Computed values

F on O's site in amorphous In-Ga-Zn oxide (In:Ga:Zn = 1:1:2), at an O site originally bonded to Zn at 1.97 Å, In at 2.12 Å, In at 2.17 Å, In at 2.30 Å | HSE (remark: a learned potential made the glass; not checked against measurements; one site in one model) | Fermi level, counted upwards from the conduction band minimum, at which the ion takes two electrons and parts into a neutral O vacancy and a distant ion (charge +1) 0.21 eV